MACE-MPA-0 (machine-learned potential) predicts that Al3BP3Sb in P3m1 has a lowest Γ-point phonon frequency excluding acoustic modes (imaginary reported as negative) of 62.32 cm^-1.